Within r2SCAN shifted to the HSE06 gap, BaLa2F8 [C2/m] is found to have a RI at 589 nm (26° from the c axis) of 1.55, a principal refractive index at 589 nm (15° from a) of 1.56 and a refractive index at 589 nm for light polarized along b of 1.57.
Within r2SCAN+rVV10 shifted to the HSE06 gap, Cs2TcCl2F4 [C2/m] is found to have a RI at 589 nm (45° from the c axis) of 1.63, a refractive index at 589 nm for light polarized along b of 1.66 and a principal refractive index at 589 nm (41° from a) of 1.82.